Calculations on YIn$_3$Ga$_2$N$_6$ (No. 156) (cell parameters taken from YSc$_3$Ga$_2$N$_6$) with PBEsol yield a calculated minimum vertical band gap of 1.087 eV.